carbon diffusion along the Σ=5 (001) twist boundary of face-centred cubic Ir
functional: DFT (PBEsol)
remark: the same calculation in r2SCAN missed its lab check
segregation energy from its most stable site in bulk Ir (negative if bound): -1.06 eV